Relaxed structures from a DFT study of these cases:
- a 2-atom Fe cluster on bare GaN(10-10)
- a single Fe adatom on bare GaN(10-10)
- a 3-atom Fe cluster on bare GaN(10-10)
- a 4-atom Fe cluster on bare GaN(10-10)
- a 5-atom Fe cluster on bare GaN(10-10)
- a 6-atom Fe cluster on bare GaN(10-10)

They can include metastable forms and reference structures, such as a clean host or a free molecule. Learned potentials proposed many of the starting structures, and made any amorphous part.

A slab (FeGa48N48, net moment 4 μB), relaxed in r2SCAN+rVV10 with the first 48 atoms held:
97
Lattice="10.8451 0 0 -4.9375 9.0948 0 0 0 27.6" pbc="T T F"
N 8.517 0.959 2
N 0.464 2.475 2
N 3.256 3.991 2
N 6.048 5.507 2
N -2.005 7.022 2
N 0.787 8.538 2
Ga 1.319 0.9 2.248
Ga 4.111 2.416 2.248
Ga 6.903 3.932 2.248
Ga -1.15 5.448 2.248
Ga 1.642 6.964 2.248
Ga 4.434 8.479 2.248
Ga 6.825 0.746 2.797
Ga -1.228 2.262 2.797
Ga 1.564 3.778 2.797
Ga 4.356 5.293 2.797
Ga -3.697 6.809 2.797
Ga -0.904 8.325 2.797
N 3.105 0.939 2.882
N 5.898 2.455 2.882
N -2.156 3.97 2.882
N 0.637 5.486 2.882
N 3.429 7.002 2.882
N -4.624 8.518 2.882
N 7.118 0.207 4.729
N -0.935 1.723 4.729
N 1.857 3.238 4.729
N 4.649 4.754 4.729
N -3.404 6.27 4.729
N -0.612 7.786 4.729
Ga -0.011 0.02 4.779
Ga 2.781 1.536 4.779
Ga 5.573 3.052 4.779
Ga -2.48 4.567 4.779
Ga 0.312 6.083 4.779
Ga 3.105 7.599 4.779
N 1.699 0.199 5.649
Ga 8.215 1.514 5.622
N 4.491 1.715 5.649
Ga 0.162 3.03 5.622
N 7.284 3.231 5.649
Ga 2.955 4.546 5.622
N -0.77 4.747 5.649
Ga 5.747 6.062 5.622
N 2.023 6.263 5.649
Ga -2.306 7.578 5.622
N 4.815 7.778 5.649
Ga 0.486 9.093 5.622
Ga 1.392 0.749 7.522
N 8.524 0.962 7.48
Ga 4.178 2.275 7.505
N 0.472 2.478 7.494
Ga 6.988 3.797 7.506
N 3.251 3.989 7.47
Ga -1.067 5.311 7.524
N 6.063 5.51 7.465
Ga 1.703 6.814 7.488
N -2.019 7.019 7.5
Ga 4.524 8.347 7.488
N 0.779 8.531 7.479
Ga 6.796 0.794 8.318
Ga 4.367 5.308 8.344
N 3.42 7.016 8.335
N 3.086 0.965 8.415
Ga -1.239 2.3 8.36
N 5.882 2.481 8.373
Ga 1.564 3.814 8.376
N -2.164 4.002 8.414
N 0.637 5.522 8.439
Ga 7.11 6.82 8.408
Ga -0.931 8.352 8.361
N 6.19 8.534 8.431
Ga 3.097 7.598 10.142
N 7.113 0.197 10.204
N 4.692 4.722 10.152
Ga 2.784 1.51 10.35
N -0.914 1.694 10.262
Ga 5.586 3.022 10.297
N 1.89 3.245 10.289
N 7.417 6.245 10.303
N -0.596 7.755 10.272
Ga -2.457 4.554 10.35
Ga 0.36 6.061 10.381
Ga 5.898 9.058 10.354
Ga 5.337 0.156 10.87
Ga 8.136 1.659 10.866
Ga 0.096 3.175 10.897
Ga -2.393 7.708 10.904
Ga 2.979 4.676 10.958
N 1.684 0.192 11.142
N 4.487 1.727 11.124
N 7.28 3.231 11.107
N 4.712 7.781 11.147
N -0.753 4.755 11.15
Ga 5.721 6.006 11.245
N 2.101 6.315 11.18
Fe 3.875 6.747 12.547

A slab (FeGa48N48, net moment 4 μB), relaxed in r2SCAN+rVV10 with the first 48 atoms held:
97
Lattice="10.8451 0 0 -4.9375 9.0948 0 0 0 27.6" pbc="T T F"
N 8.517 0.959 2
N 0.464 2.475 2
N 3.256 3.991 2
N 6.048 5.507 2
N -2.005 7.022 2
N 0.787 8.538 2
Ga 1.319 0.9 2.248
Ga 4.111 2.416 2.248
Ga 6.903 3.932 2.248
Ga -1.15 5.448 2.248
Ga 1.642 6.964 2.248
Ga 4.434 8.479 2.248
Ga 6.825 0.746 2.797
Ga -1.228 2.262 2.797
Ga 1.564 3.778 2.797
Ga 4.356 5.293 2.797
Ga -3.697 6.809 2.797
Ga -0.904 8.325 2.797
N 3.105 0.939 2.882
N 5.898 2.455 2.882
N -2.156 3.97 2.882
N 0.637 5.486 2.882
N 3.429 7.002 2.882
N -4.624 8.518 2.882
N 7.118 0.207 4.729
N -0.935 1.723 4.729
N 1.857 3.238 4.729
N 4.649 4.754 4.729
N -3.404 6.27 4.729
N -0.612 7.786 4.729
Ga -0.011 0.02 4.779
Ga 2.781 1.536 4.779
Ga 5.573 3.052 4.779
Ga -2.48 4.567 4.779
Ga 0.312 6.083 4.779
Ga 3.105 7.599 4.779
N 1.699 0.199 5.649
Ga 8.215 1.514 5.622
N 4.491 1.715 5.649
Ga 0.162 3.03 5.622
N 7.284 3.231 5.649
Ga 2.955 4.546 5.622
N -0.77 4.747 5.649
Ga 5.747 6.062 5.622
N 2.023 6.263 5.649
Ga -2.306 7.578 5.622
N 4.815 7.778 5.649
Ga 0.486 9.093 5.622
Ga 1.4 0.753 7.511
N 8.518 0.956 7.48
Ga 4.186 2.278 7.506
N 0.469 2.474 7.484
Ga 6.975 3.799 7.497
N 3.266 3.997 7.482
Ga -1.075 5.31 7.506
N 6.048 5.506 7.473
Ga 1.721 6.815 7.511
N -2.016 7.018 7.482
Ga 4.514 8.332 7.508
N 0.785 8.534 7.483
Ga 6.814 0.763 8.347
Ga -1.236 2.28 8.346
N 3.098 0.967 8.404
N 5.899 2.476 8.405
Ga 1.558 3.811 8.35
N 8.67 3.981 8.405
Ga 4.355 5.344 8.381
N 0.617 5.508 8.404
Ga 7.107 6.839 8.381
N 3.409 7.036 8.4
Ga -0.928 8.349 8.351
N -4.643 8.553 8.399
N 4.662 4.745 10.228
N 7.442 6.254 10.228
N 7.137 0.18 10.258
Ga 2.795 1.498 10.338
N 9.922 1.693 10.257
Ga 5.53 3.028 10.275
N 1.873 3.209 10.252
Ga -2.437 4.591 10.275
Ga 0.337 6.051 10.339
Ga 3.163 7.545 10.343
N -0.596 7.756 10.252
Ga 5.909 9.035 10.343
Ga 5.345 0.133 10.878
Ga 8.157 1.624 10.883
Ga 0.094 3.17 10.877
Ga 2.893 4.691 10.877
Ga -2.393 7.708 10.876
N 1.698 0.197 11.127
N 4.499 1.714 11.137
N -0.774 4.739 11.136
N 2.024 6.261 11.129
N 4.829 7.749 11.142
N 7.278 3.239 11.183
Ga 5.718 6.117 11.264
Fe 6.707 4.301 12.695

A slab (FeGa48N48, net moment 4 μB), relaxed in PBEsol with the first 48 atoms held:
97
Lattice="10.8451 0 0 -4.9375 9.0948 0 0 0 27.6" pbc="T T F"
N 8.517 0.959 2
N 0.464 2.475 2
N 3.256 3.991 2
N 6.048 5.507 2
N -2.005 7.022 2
N 0.787 8.538 2
Ga 1.319 0.9 2.248
Ga 4.111 2.416 2.248
Ga 6.903 3.932 2.248
Ga -1.15 5.448 2.248
Ga 1.642 6.964 2.248
Ga 4.434 8.479 2.248
Ga 6.825 0.746 2.797
Ga -1.228 2.262 2.797
Ga 1.564 3.778 2.797
Ga 4.356 5.293 2.797
Ga -3.697 6.809 2.797
Ga -0.904 8.325 2.797
N 3.105 0.939 2.882
N 5.898 2.455 2.882
N -2.156 3.97 2.882
N 0.637 5.486 2.882
N 3.429 7.002 2.882
N -4.624 8.518 2.882
N 7.118 0.207 4.729
N -0.935 1.723 4.729
N 1.857 3.238 4.729
N 4.649 4.754 4.729
N -3.404 6.27 4.729
N -0.612 7.786 4.729
Ga -0.011 0.02 4.779
Ga 2.781 1.536 4.779
Ga 5.573 3.052 4.779
Ga -2.48 4.567 4.779
Ga 0.312 6.083 4.779
Ga 3.105 7.599 4.779
N 1.699 0.199 5.649
Ga 8.215 1.514 5.622
N 4.491 1.715 5.649
Ga 0.162 3.03 5.622
N 7.284 3.231 5.649
Ga 2.955 4.546 5.622
N -0.77 4.747 5.649
Ga 5.747 6.062 5.622
N 2.023 6.263 5.649
Ga -2.306 7.578 5.622
N 4.815 7.778 5.649
Ga 0.486 9.093 5.622
Ga 1.4 0.753 7.514
N 8.518 0.957 7.483
Ga 4.186 2.278 7.51
N 0.469 2.475 7.486
Ga 6.976 3.798 7.502
N 3.265 3.998 7.484
Ga -1.075 5.31 7.51
N 6.048 5.506 7.475
Ga 1.721 6.815 7.514
N -2.016 7.019 7.484
Ga 4.515 8.332 7.511
N 0.785 8.534 7.486
Ga 6.814 0.762 8.354
N 3.098 0.967 8.415
Ga -1.236 2.28 8.354
N 5.899 2.477 8.418
Ga 1.558 3.81 8.358
N 8.67 3.981 8.418
Ga 4.354 5.343 8.387
N 0.617 5.508 8.415
Ga 7.108 6.838 8.387
N 3.409 7.037 8.408
Ga -0.928 8.348 8.358
N -4.642 8.553 8.409
N 4.662 4.745 10.237
N 7.442 6.255 10.236
N 7.136 0.172 10.266
Ga 2.795 1.495 10.35
N -0.916 1.688 10.265
Ga 5.524 3.026 10.29
N 1.875 3.207 10.261
Ga -2.431 4.596 10.29
Ga 0.339 6.05 10.35
N -0.596 7.753 10.261
Ga 3.166 7.54 10.353
Ga 5.912 9.03 10.353
Ga 5.341 0.134 10.882
Ga 8.162 1.613 10.884
Ga 0.093 3.173 10.882
Ga 2.89 4.694 10.883
Ga -2.396 7.712 10.883
N 1.696 0.201 11.154
N 4.497 1.716 11.164
N 7.285 3.229 11.204
N -0.772 4.743 11.165
N 2.023 6.265 11.155
N 4.827 7.754 11.17
Ga 5.717 6.116 11.279
Fe 6.71 4.291 12.647

A slab (FeGa48N48, net moment 4 μB), relaxed in rev-vdW-DF2 with the first 48 atoms held:
97
Lattice="10.8451 0 0 -4.9375 9.0948 0 0 0 27.6" pbc="T T F"
N 8.517 0.959 2
N 0.464 2.475 2
N 3.256 3.991 2
N 6.048 5.507 2
N -2.005 7.022 2
N 0.787 8.538 2
Ga 1.319 0.9 2.248
Ga 4.111 2.416 2.248
Ga 6.903 3.932 2.248
Ga -1.15 5.448 2.248
Ga 1.642 6.964 2.248
Ga 4.434 8.479 2.248
Ga 6.825 0.746 2.797
Ga -1.228 2.262 2.797
Ga 1.564 3.778 2.797
Ga 4.356 5.293 2.797
Ga -3.697 6.809 2.797
Ga -0.904 8.325 2.797
N 3.105 0.939 2.882
N 5.898 2.455 2.882
N -2.156 3.97 2.882
N 0.637 5.486 2.882
N 3.429 7.002 2.882
N -4.624 8.518 2.882
N 7.118 0.207 4.729
N -0.935 1.723 4.729
N 1.857 3.238 4.729
N 4.649 4.754 4.729
N -3.404 6.27 4.729
N -0.612 7.786 4.729
Ga -0.011 0.02 4.779
Ga 2.781 1.536 4.779
Ga 5.573 3.052 4.779
Ga -2.48 4.567 4.779
Ga 0.312 6.083 4.779
Ga 3.105 7.599 4.779
N 1.699 0.199 5.649
Ga 8.215 1.514 5.622
N 4.491 1.715 5.649
Ga 0.162 3.03 5.622
N 7.284 3.231 5.649
Ga 2.955 4.546 5.622
N -0.77 4.747 5.649
Ga 5.747 6.062 5.622
N 2.023 6.263 5.649
Ga -2.306 7.578 5.622
N 4.815 7.778 5.649
Ga 0.486 9.093 5.622
Ga 1.402 0.75 7.533
N 8.518 0.957 7.497
Ga 4.187 2.275 7.528
N 0.468 2.475 7.5
Ga 6.977 3.796 7.519
N 3.265 3.999 7.5
Ga -1.073 5.307 7.528
N 6.047 5.508 7.491
Ga 1.723 6.812 7.534
N -2.017 7.019 7.5
Ga 4.516 8.329 7.53
N 0.785 8.534 7.5
Ga 6.816 0.759 8.387
Ga -1.234 2.276 8.387
Ga 1.559 3.806 8.391
Ga 4.357 5.338 8.424
Ga 7.111 6.833 8.423
N 3.41 7.037 8.448
Ga -0.926 8.345 8.392
N -4.643 8.553 8.448
N 3.097 0.967 8.453
N 5.899 2.478 8.453
N 8.669 3.982 8.453
N 0.617 5.508 8.453
N 7.136 0.175 10.31
N -0.918 1.69 10.31
Ga 5.531 3.024 10.338
N 1.874 3.208 10.307
Ga -2.433 4.588 10.338
N 4.668 4.748 10.287
N 7.436 6.252 10.287
N -0.596 7.755 10.307
Ga 2.797 1.492 10.404
Ga 0.341 6.047 10.404
Ga 3.166 7.539 10.407
Ga 5.914 9.03 10.407
Ga 5.346 0.127 10.97
Ga 8.167 1.605 10.977
Ga 0.097 3.165 10.97
Ga 2.898 4.685 10.968
Ga -2.392 7.701 10.968
N 1.697 0.201 11.231
N 4.498 1.721 11.237
N -0.777 4.745 11.238
N 2.023 6.265 11.231
N 4.824 7.761 11.245
N 7.282 3.234 11.28
Ga 5.719 6.114 11.364
Fe 6.717 4.279 12.783

A slab (Fe2Ga48N48, net moment 6 μB), relaxed in r2SCAN+rVV10 with the first 48 atoms held:
98
Lattice="10.8451 0 0 -4.9375 9.0948 0 0 0 27.6" pbc="T T F"
N 8.517 0.959 2
N 0.464 2.475 2
N 3.256 3.991 2
N 6.048 5.507 2
N -2.005 7.022 2
N 0.787 8.538 2
Ga 1.319 0.9 2.248
Ga 4.111 2.416 2.248
Ga 6.903 3.932 2.248
Ga -1.15 5.448 2.248
Ga 1.642 6.964 2.248
Ga 4.434 8.479 2.248
Ga 6.825 0.746 2.797
Ga -1.228 2.262 2.797
Ga 1.564 3.778 2.797
Ga 4.356 5.293 2.797
Ga -3.697 6.809 2.797
Ga -0.904 8.325 2.797
N 3.105 0.939 2.882
N 5.898 2.455 2.882
N -2.156 3.97 2.882
N 0.637 5.486 2.882
N 3.429 7.002 2.882
N -4.624 8.518 2.882
N 7.118 0.207 4.729
N -0.935 1.723 4.729
N 1.857 3.238 4.729
N 4.649 4.754 4.729
N -3.404 6.27 4.729
N -0.612 7.786 4.729
Ga -0.011 0.02 4.779
Ga 2.781 1.536 4.779
Ga 5.573 3.052 4.779
Ga -2.48 4.567 4.779
Ga 0.312 6.083 4.779
Ga 3.105 7.599 4.779
N 1.699 0.199 5.649
Ga 8.215 1.514 5.622
N 4.491 1.715 5.649
Ga 0.162 3.03 5.622
N 7.284 3.231 5.649
Ga 2.955 4.546 5.622
N -0.77 4.747 5.649
Ga 5.747 6.062 5.622
N 2.023 6.263 5.649
Ga -2.306 7.578 5.622
N 4.815 7.778 5.649
Ga 0.486 9.093 5.622
Ga 1.394 0.749 7.509
N 8.502 0.953 7.491
Ga 4.196 2.271 7.509
N 0.458 2.467 7.481
Ga 6.981 3.79 7.513
N 3.265 3.992 7.481
Ga -1.085 5.315 7.491
N 6.061 5.515 7.492
Ga 1.718 6.837 7.491
N -2.006 7.024 7.466
Ga 4.511 8.337 7.513
N 0.786 8.54 7.466
Ga 1.565 3.776 8.339
Ga 6.779 0.766 8.392
N 3.078 0.989 8.391
Ga 9.599 2.275 8.355
N 5.885 2.489 8.41
N -2.151 3.997 8.417
Ga 4.356 5.316 8.354
N 0.639 5.482 8.375
Ga -3.688 6.859 8.392
N 3.404 7.013 8.417
Ga -0.936 8.383 8.359
N 6.198 8.547 8.411
N -0.605 7.775 10.134
Ga 0.303 6.1 10.181
N 7.116 0.182 10.26
Ga 2.835 1.436 10.35
N -0.911 1.696 10.272
N 1.872 3.211 10.266
Ga 8.321 4.538 10.302
N 4.657 4.721 10.271
N -3.382 6.258 10.259
Ga 3.153 7.62 10.302
Ga 5.58 2.964 10.358
Ga -4.88 9.06 10.358
Ga 8.129 1.639 10.883
Ga 0.101 3.146 10.892
Ga 2.892 4.662 10.892
Ga 5.69 6.203 10.883
N 1.734 0.151 11.137
N 4.511 1.659 11.138
N 7.286 3.226 11.15
N 4.817 7.772 11.15
N -0.775 4.767 11.169
N 2.008 6.278 11.17
Ga -2.263 7.636 11.204
Ga 0.414 9.091 11.204
Fe -0.884 6.003 12.679
Fe 1.03 7.043 12.678

A slab (Fe2Ga48N48, net moment 6 μB), relaxed in r2SCAN+rVV10 with the first 48 atoms held:
98
Lattice="10.8451 0 0 -4.9375 9.0948 0 0 0 27.6" pbc="T T F"
N 8.517 0.959 2
N 0.464 2.475 2
N 3.256 3.991 2
N 6.048 5.507 2
N -2.005 7.022 2
N 0.787 8.538 2
Ga 1.319 0.9 2.248
Ga 4.111 2.416 2.248
Ga 6.903 3.932 2.248
Ga -1.15 5.448 2.248
Ga 1.642 6.964 2.248
Ga 4.434 8.479 2.248
Ga 6.825 0.746 2.797
Ga -1.228 2.262 2.797
Ga 1.564 3.778 2.797
Ga 4.356 5.293 2.797
Ga -3.697 6.809 2.797
Ga -0.904 8.325 2.797
N 3.105 0.939 2.882
N 5.898 2.455 2.882
N -2.156 3.97 2.882
N 0.637 5.486 2.882
N 3.429 7.002 2.882
N -4.624 8.518 2.882
N 7.118 0.207 4.729
N -0.935 1.723 4.729
N 1.857 3.238 4.729
N 4.649 4.754 4.729
N -3.404 6.27 4.729
N -0.612 7.786 4.729
Ga -0.011 0.02 4.779
Ga 2.781 1.536 4.779
Ga 5.573 3.052 4.779
Ga -2.48 4.567 4.779
Ga 0.312 6.083 4.779
Ga 3.105 7.599 4.779
N 1.699 0.199 5.649
Ga 8.215 1.514 5.622
N 4.491 1.715 5.649
Ga 0.162 3.03 5.622
N 7.284 3.231 5.649
Ga 2.955 4.546 5.622
N -0.77 4.747 5.649
Ga 5.747 6.062 5.622
N 2.023 6.263 5.649
Ga -2.306 7.578 5.622
N 4.815 7.778 5.649
Ga 0.486 9.093 5.622
Ga 1.396 0.764 7.505
N 8.518 0.961 7.474
Ga 4.189 2.275 7.509
N 0.461 2.474 7.474
Ga 6.978 3.787 7.498
N 3.246 3.986 7.489
Ga -1.069 5.306 7.498
N 6.045 5.501 7.48
Ga 1.718 6.821 7.509
N -1.998 7.022 7.48
Ga 4.506 8.34 7.505
N 0.797 8.544 7.489
Ga 4.33 5.324 8.348
Ga -3.717 6.848 8.332
Ga -0.916 8.364 8.348
Ga 6.834 0.781 8.381
N 3.093 0.969 8.404
Ga -1.237 2.279 8.378
N 5.892 2.483 8.412
Ga 1.53 3.789 8.381
N -2.167 3.992 8.388
N 0.616 5.506 8.412
N 3.41 7.029 8.404
N -4.638 8.542 8.385
N -0.92 1.694 10.203
Ga -2.466 4.542 10.246
N 4.658 4.723 10.25
N -3.391 6.247 10.225
N -0.589 7.761 10.249
N 7.147 0.198 10.265
Ga 2.799 1.51 10.337
Ga 5.571 3.006 10.311
N 1.848 3.209 10.265
Ga 0.352 6.06 10.311
Ga 3.117 7.57 10.337
Ga -4.933 9.089 10.307
Ga 5.363 0.142 10.884
Ga 2.868 4.675 10.884
Ga 5.668 6.205 10.866
Ga -2.382 7.722 10.866
N 1.698 0.197 11.117
Ga 8.253 1.528 11.14
N 4.494 1.713 11.145
Ga 0.131 3.007 11.14
N 7.271 3.26 11.13
N -0.787 4.773 11.129
N 2.023 6.259 11.145
N 4.819 7.78 11.115
Fe 7.914 3.14 12.912
Fe -1.036 4.168 12.911

A slab (Fe2Ga48N48, net moment 6 μB), relaxed in PBEsol with the first 48 atoms held:
98
Lattice="10.8451 0 0 -4.9375 9.0948 0 0 0 27.6" pbc="T T F"
N 8.517 0.959 2
N 0.464 2.475 2
N 3.256 3.991 2
N 6.048 5.507 2
N -2.005 7.022 2
N 0.787 8.538 2
Ga 1.319 0.9 2.248
Ga 4.111 2.416 2.248
Ga 6.903 3.932 2.248
Ga -1.15 5.448 2.248
Ga 1.642 6.964 2.248
Ga 4.434 8.479 2.248
Ga 6.825 0.746 2.797
Ga -1.228 2.262 2.797
Ga 1.564 3.778 2.797
Ga 4.356 5.293 2.797
Ga -3.697 6.809 2.797
Ga -0.904 8.325 2.797
N 3.105 0.939 2.882
N 5.898 2.455 2.882
N -2.156 3.97 2.882
N 0.637 5.486 2.882
N 3.429 7.002 2.882
N -4.624 8.518 2.882
N 7.118 0.207 4.729
N -0.935 1.723 4.729
N 1.857 3.238 4.729
N 4.649 4.754 4.729
N -3.404 6.27 4.729
N -0.612 7.786 4.729
Ga -0.011 0.02 4.779
Ga 2.781 1.536 4.779
Ga 5.573 3.052 4.779
Ga -2.48 4.567 4.779
Ga 0.312 6.083 4.779
Ga 3.105 7.599 4.779
N 1.699 0.199 5.649
Ga 8.215 1.514 5.622
N 4.491 1.715 5.649
Ga 0.162 3.03 5.622
N 7.284 3.231 5.649
Ga 2.955 4.546 5.622
N -0.77 4.747 5.649
Ga 5.747 6.062 5.622
N 2.023 6.263 5.649
Ga -2.306 7.578 5.622
N 4.815 7.778 5.649
Ga 0.486 9.093 5.622
Ga 1.393 0.749 7.513
N 8.504 0.953 7.494
Ga 4.197 2.271 7.513
N 0.458 2.467 7.484
Ga 6.981 3.789 7.519
N 3.266 3.991 7.485
Ga -1.086 5.314 7.495
N 6.06 5.514 7.494
Ga 1.719 6.837 7.495
N -2.006 7.024 7.467
Ga 4.512 8.336 7.519
N 0.787 8.54 7.467
Ga 1.567 3.773 8.347
Ga 6.78 0.766 8.398
N 3.076 0.992 8.402
Ga 9.6 2.274 8.363
N 5.884 2.489 8.422
N -2.15 3.997 8.43
Ga 4.355 5.315 8.363
N 0.64 5.48 8.382
Ga -3.689 6.857 8.397
N 3.404 7.012 8.43
Ga -0.938 8.386 8.357
N 6.2 8.548 8.422
N -0.609 7.781 10.13
Ga 0.3 6.107 10.183
N 7.119 0.182 10.264
N -0.905 1.695 10.284
N 1.876 3.204 10.279
Ga 8.317 4.537 10.318
N 4.656 4.714 10.283
N -3.384 6.255 10.264
Ga 3.156 7.623 10.318
Ga 2.841 1.425 10.368
Ga 5.58 2.956 10.373
Ga -4.871 9.057 10.374
Ga 8.129 1.643 10.887
Ga 0.1 3.151 10.902
Ga 2.887 4.664 10.902
Ga 5.686 6.204 10.886
N 1.74 0.144 11.169
N 4.516 1.652 11.168
N 7.284 3.226 11.173
N -0.776 4.777 11.198
N 2.001 6.284 11.198
Ga -2.259 7.621 11.213
N 4.818 7.775 11.174
Ga 0.423 9.078 11.212
Fe -0.878 6.03 12.642
Fe 1.006 7.052 12.643

A slab (Fe2Ga48N48, net moment 6 μB), relaxed in rev-vdW-DF2 with the first 48 atoms held:
98
Lattice="10.8451 0 0 -4.9375 9.0948 0 0 0 27.6" pbc="T T F"
N 8.517 0.959 2
N 0.464 2.475 2
N 3.256 3.991 2
N 6.048 5.507 2
N -2.005 7.022 2
N 0.787 8.538 2
Ga 1.319 0.9 2.248
Ga 4.111 2.416 2.248
Ga 6.903 3.932 2.248
Ga -1.15 5.448 2.248
Ga 1.642 6.964 2.248
Ga 4.434 8.479 2.248
Ga 6.825 0.746 2.797
Ga -1.228 2.262 2.797
Ga 1.564 3.778 2.797
Ga 4.356 5.293 2.797
Ga -3.697 6.809 2.797
Ga -0.904 8.325 2.797
N 3.105 0.939 2.882
N 5.898 2.455 2.882
N -2.156 3.97 2.882
N 0.637 5.486 2.882
N 3.429 7.002 2.882
N -4.624 8.518 2.882
N 7.118 0.207 4.729
N -0.935 1.723 4.729
N 1.857 3.238 4.729
N 4.649 4.754 4.729
N -3.404 6.27 4.729
N -0.612 7.786 4.729
Ga -0.011 0.02 4.779
Ga 2.781 1.536 4.779
Ga 5.573 3.052 4.779
Ga -2.48 4.567 4.779
Ga 0.312 6.083 4.779
Ga 3.105 7.599 4.779
N 1.699 0.199 5.649
Ga 8.215 1.514 5.622
N 4.491 1.715 5.649
Ga 0.162 3.03 5.622
N 7.284 3.231 5.649
Ga 2.955 4.546 5.622
N -0.77 4.747 5.649
Ga 5.747 6.062 5.622
N 2.023 6.263 5.649
Ga -2.306 7.578 5.622
N 4.815 7.778 5.649
Ga 0.486 9.093 5.622
Ga 1.395 0.746 7.532
N 8.504 0.954 7.509
Ga 4.199 2.268 7.532
N 0.458 2.468 7.499
Ga 6.983 3.786 7.537
N 3.265 3.992 7.499
Ga -1.084 5.311 7.512
N 6.06 5.515 7.508
Ga 1.721 6.834 7.512
N -2.006 7.026 7.484
Ga 4.513 8.333 7.537
N 0.785 8.541 7.484
Ga 6.784 0.762 8.431
N 3.077 0.99 8.439
Ga 9.602 2.271 8.397
Ga 1.568 3.77 8.381
Ga 4.357 5.311 8.397
N 0.639 5.481 8.416
Ga -3.688 6.852 8.431
Ga -0.934 8.379 8.399
N 5.885 2.489 8.46
N -2.151 3.997 8.466
N 3.404 7.013 8.466
N 6.199 8.547 8.46
Ga 0.304 6.1 10.232
N -0.608 7.78 10.19
N 7.116 0.181 10.311
N -0.908 1.695 10.329
N 1.876 3.204 10.324
N 4.657 4.716 10.328
N -3.382 6.257 10.311
Ga 2.841 1.426 10.419
Ga 5.583 2.957 10.426
Ga 8.324 4.534 10.368
Ga 3.155 7.615 10.368
Ga -4.873 9.055 10.426
Ga 8.132 1.633 10.975
Ga 0.107 3.139 10.992
Ga 2.895 4.651 10.991
Ga 5.692 6.196 10.975
N 1.735 0.15 11.244
N 4.513 1.659 11.243
N 7.286 3.231 11.249
N 4.813 7.776 11.249
N -0.77 4.78 11.267
N 1.996 6.28 11.267
Ga -2.261 7.618 11.291
Ga 0.427 9.078 11.291
Fe -0.883 6.015 12.759
Fe 1.023 7.047 12.759

A slab (Fe3Ga48N48, net moment 10 μB), relaxed in r2SCAN+rVV10 with the first 48 atoms held:
99
Lattice="10.8451 0 0 -4.9375 9.0948 0 0 0 27.6" pbc="T T F"
N 8.517 0.959 2
N 0.464 2.475 2
N 3.256 3.991 2
N 6.048 5.507 2
N -2.005 7.022 2
N 0.787 8.538 2
Ga 1.319 0.9 2.248
Ga 4.111 2.416 2.248
Ga 6.903 3.932 2.248
Ga -1.15 5.448 2.248
Ga 1.642 6.964 2.248
Ga 4.434 8.479 2.248
Ga 6.825 0.746 2.797
Ga -1.228 2.262 2.797
Ga 1.564 3.778 2.797
Ga 4.356 5.293 2.797
Ga -3.697 6.809 2.797
Ga -0.904 8.325 2.797
N 3.105 0.939 2.882
N 5.898 2.455 2.882
N -2.156 3.97 2.882
N 0.637 5.486 2.882
N 3.429 7.002 2.882
N -4.624 8.518 2.882
N 7.118 0.207 4.729
N -0.935 1.723 4.729
N 1.857 3.238 4.729
N 4.649 4.754 4.729
N -3.404 6.27 4.729
N -0.612 7.786 4.729
Ga -0.011 0.02 4.779
Ga 2.781 1.536 4.779
Ga 5.573 3.052 4.779
Ga -2.48 4.567 4.779
Ga 0.312 6.083 4.779
Ga 3.105 7.599 4.779
N 1.699 0.199 5.649
Ga 8.215 1.514 5.622
N 4.491 1.715 5.649
Ga 0.162 3.03 5.622
N 7.284 3.231 5.649
Ga 2.955 4.546 5.622
N -0.77 4.747 5.649
Ga 5.747 6.062 5.622
N 2.023 6.263 5.649
Ga -2.306 7.578 5.622
N 4.815 7.778 5.649
Ga 0.486 9.093 5.622
Ga 1.405 0.76 7.529
N 8.529 0.964 7.461
Ga 4.168 2.266 7.484
N 0.452 2.471 7.501
Ga 6.998 3.803 7.484
N 3.247 3.984 7.479
Ga -1.079 5.3 7.529
N 6.059 5.511 7.479
Ga 1.706 6.821 7.503
N -1.995 7.03 7.501
Ga 4.519 8.349 7.503
N 0.776 8.531 7.461
Ga 6.818 0.758 8.333
N 5.887 2.473 8.319
Ga 4.333 5.338 8.314
N 3.108 0.976 8.446
Ga 9.579 2.274 8.401
Ga 1.54 3.804 8.364
N 8.656 3.987 8.446
N 0.618 5.512 8.423
Ga -3.705 6.844 8.365
N 3.417 7.024 8.366
Ga -0.893 8.364 8.401
N -4.636 8.547 8.424
N 7.137 0.174 10.11
Ga 5.578 3.043 10.118
N 4.654 4.745 10.203
N 9.893 1.701 10.296
N 1.883 3.204 10.277
N 7.455 6.232 10.278
Ga 3.113 7.583 10.264
N -0.583 7.79 10.296
Ga 0.007 0.006 10.36
Ga 2.842 1.501 10.383
Ga 8.362 4.499 10.382
Ga 0.314 6.06 10.36
Ga 0.085 3.16 10.903
Ga 2.878 4.702 10.872
Ga 5.658 6.213 10.873
Ga -2.371 7.715 10.903
N 2.03 6.282 11.133
N 4.792 7.783 11.135
Ga 5.485 0.026 11.161
N 1.715 0.203 11.156
Ga 8.161 1.479 11.159
N 4.584 1.764 11.158
N 7.193 3.179 11.155
N -0.781 4.735 11.157
Fe 6.055 2.166 12.509
Fe 7.141 0.169 13.052
Fe 6.354 1.633 14.731
